LaTlK2F8 (P2/m)
functional: r²SCAN
zz component of the K electric-field-gradient tensor in its principal axis system: -2.69 ×10²¹ V/m²
potassium electric field gradient (EFG) asymmetry parameter: 0.06
magnitude of e²qQ/h at the K site: 3.93 MHz
highest zero-field quadrupole resonance frequency of the K nuclei: 1.96 MHz
zz component of the Tl electric-field-gradient tensor in its principal axis system: 10.2 ×10²¹ V/m²
thallium electric field gradient (EFG) asymmetry parameter: 0.09